First-principles data

Task: estimate the r²SCAN+rVV10 result for WTeS on PtSTe.
Answer: E_b 16.3 meV/Å², interlayer separation 3.66 angstrom and interlayer dipole step 0.158 eV

Task: estimate the r²SCAN+rVV10 result for a MoSi2N4/germanium monosulfide heterobilayer.
Answer: E_b 19.0 meV/Å², interlayer separation 3.37 angstrom and interlayer dipole step -0.167 eV

Task: estimate the r²SCAN+rVV10 result for a cadmium iodide/CdPSe3 heterobilayer.
Answer: E_b 10.6 meV/Å², interlayer separation 3.71 angstrom and interlayer dipole step -0.0332 eV

Q: What does r²SCAN+rVV10 give for a WTeSe/zirconium nitride bromide heterobilayer?
A: The E_b is 15.3 meV/Å², the interlayer separation is 3.55 angstrom and the interlayer dipole step is 0.0773 eV.

Task: estimate the r²SCAN+rVV10 result for a germanium diiodide/magnesium thioaluminate heterobilayer.
Answer: E_b 10.9 meV/Å², interlayer separation 3.66 angstrom and interlayer dipole step 0.0219 eV

Task: estimate the r²SCAN+rVV10 result for a mercuric iodide/In2Se3-tet heterobilayer.
Answer: E_b 9.15 meV/Å², interlayer separation 3.61 angstrom and interlayer dipole step 0.0180 eV

Q: What does r²SCAN+rVV10 give for PtSSe on Mo0.75W0.25Te2?
A: The E_b is 15.8 meV/Å², the interlayer separation is 3.69 angstrom and the interlayer dipole step is 0.0534 eV.

Q: What does r²SCAN+rVV10 give for a tungsten diselenide/hafnium nitride bromide heterobilayer?
A: The E_b is 15.6 meV/Å², the interlayer separation is 3.57 angstrom and the interlayer dipole step is 0.0665 eV.

Task: estimate the r²SCAN+rVV10 result for HfS2 on PdS2.
Answer: E_b 14.4 meV/Å², interlayer separation 3.23 angstrom and interlayer dipole step 0.0769 eV

Q: What does r²SCAN+rVV10 give for a germanium diiodide/Mo0.75W0.25Se2 heterobilayer?
A: The E_b is 13.1 meV/Å², the interlayer separation is 3.66 angstrom and the interlayer dipole step is -0.0556 eV.

Q: What does r²SCAN+rVV10 give for a CaFI/Mo0.25W0.75Se2 heterobilayer?
A: The E_b is 12.7 meV/Å², the interlayer separation is 3.70 angstrom and the interlayer dipole step is -0.0715 eV.

Task: estimate the r²SCAN+rVV10 result for a CH/BiClTe heterobilayer.
Answer: E_b 11.8 meV/Å², interlayer separation 2.94 angstrom and interlayer dipole step -0.0813 eV

Task: estimate the r²SCAN+rVV10 result for a titanium nitride bromide/Mo0.75W0.25S2 heterobilayer.
Answer: E_b 13.6 meV/Å², interlayer separation 3.44 angstrom and interlayer dipole step -0.0658 eV

Task: estimate the r²SCAN+rVV10 result for a platinum ditelluride/molybdenum trioxide heterobilayer (remark: unreliable, as it has next to no gap).
Answer: E_b 16.5 meV/Å² and interlayer separation 3.09 angstrom

Task: estimate the r²SCAN+rVV10 result for CdI2 on PtS2.
Answer: E_b 11.7 meV/Å², interlayer separation 3.58 angstrom and interlayer dipole step -0.129 eV

Q: What does r²SCAN+rVV10 give for WSeS on BiOBr?
A: The E_b is 13.9 meV/Å², the interlayer separation is 3.42 angstrom and the interlayer dipole step is 0.0522 eV.

Task: estimate the r²SCAN+rVV10 result for a gallium selenide/In2Se3-tet heterobilayer.
Answer: E_b 11.9 meV/Å², interlayer separation 3.50 angstrom and interlayer dipole step -0.0290 eV

Task: estimate the r²SCAN+rVV10 result for Mo0.25W0.75Te2 on HfSeS (remark: unreliable, as it has next to no gap).
Answer: E_b 15.5 meV/Å², interlayer separation 3.60 angstrom and interlayer dipole step -0.124 eV

Task: estimate the r²SCAN+rVV10 result for a SrFI/WTeS heterobilayer.
Answer: E_b 12.3 meV/Å², interlayer separation 3.61 angstrom and interlayer dipole step -0.0973 eV

Q: What does r²SCAN+rVV10 give for a bismuth oxybromide/ZrSeS heterobilayer?
A: The E_b is 11.8 meV/Å², the interlayer separation is 3.42 angstrom and the interlayer dipole step is -0.0594 eV.

Q: What does r²SCAN+rVV10 give for a Bi2Te2Se/PtSeTe heterobilayer (remark: unreliable, as it has next to no gap)?
A: The E_b is 14.5 meV/Å², the interlayer separation is 3.68 angstrom and the interlayer dipole step is 0.112 eV.

Task: estimate the r²SCAN+rVV10 result for a tungsten disulfide/Mo0.5W0.5Se2 heterobilayer.
Answer: E_b 17.6 meV/Å², interlayer separation 3.49 angstrom and interlayer dipole step 0.0193 eV

Task: estimate the r²SCAN+rVV10 result for a gallium(II) sulfide/bismuth selenide heterobilayer.
Answer: E_b 12.8 meV/Å², interlayer separation 3.44 angstrom and interlayer dipole step -0.0624 eV

Q: What does r²SCAN+rVV10 give for a WSTe/molybdenum sulfide selenide heterobilayer (remark: unreliable, as it has next to no gap)?
A: The E_b is 18.6 meV/Å², the interlayer separation is 3.63 angstrom and the interlayer dipole step is -0.331 eV.

Task: estimate the r²SCAN+rVV10 result for a platinum diselenide/lead iodide heterobilayer.
Answer: E_b 10.9 meV/Å², interlayer separation 3.61 angstrom and interlayer dipole step 0.106 eV

Q: What does r²SCAN+rVV10 give for an In2Se3-tet/lead iodide heterobilayer?
A: The E_b is 9.62 meV/Å², the interlayer separation is 3.65 angstrom and the interlayer dipole step is 0.0366 eV.

Q: What does r²SCAN+rVV10 give for a WTeS/phosphorene heterobilayer?
A: The E_b is 18.3 meV/Å², the interlayer separation is 3.41 angstrom and the interlayer dipole step is -0.00138 eV.

Q: What does r²SCAN+rVV10 give for a lanthanum oxychloride/antimony triiodide heterobilayer?
A: The E_b is 9.42 meV/Å², the interlayer separation is 3.51 angstrom and the interlayer dipole step is -0.0260 eV.

Q: What does r²SCAN+rVV10 give for a germanium diiodide/PbFI heterobilayer?
A: The E_b is 9.66 meV/Å², the interlayer separation is 3.79 angstrom and the interlayer dipole step is 0.00604 eV.

Task: estimate the r²SCAN+rVV10 result for MoSe2 on GaTe.
Answer: E_b 14.4 meV/Å², interlayer separation 3.68 angstrom and interlayer dipole step 0.0737 eV

Q: What does r²SCAN+rVV10 give for a magnesium hydroxide/MoSi2N4 heterobilayer?
A: The E_b is 16.0 meV/Å², the interlayer separation is 2.27 angstrom and the interlayer dipole step is 0.0250 eV.

Task: estimate the r²SCAN+rVV10 result for a gallium selenide/BiClTe heterobilayer.
Answer: E_b 11.5 meV/Å², interlayer separation 3.69 angstrom and interlayer dipole step -0.0184 eV